1. α-PbO2-type TiO2 with 1 Ga and 1 V both substituting for Ti per 16 formula units, most stable of the configurations tested, unstressed: r²SCAN+rVV10 (remark: this method missed its lab check; these methods wrongly put other TiO2 phases below rutile; the α-PbO2-type cell's phonons weren't tested) energy relative to rutile -29.4 meV per formula unit
2. α-PbO2-type TiO2 with 1 Nd for Ti and 1 Ta for Ti in 16 formula units, lowest arrangement found, stress-free: r²SCAN+rVV10 (remark: this method missed its lab check; the rutile cell is partly reconstructed; the rutile cell can't hold a distortion that may lower it; the α-PbO2-type cell is partly reconstructed; these methods wrongly put other TiO2 phases below rutile; the α-PbO2-type cell's phonons weren't tested) energy relative to rutile -67.8 meV per formula unit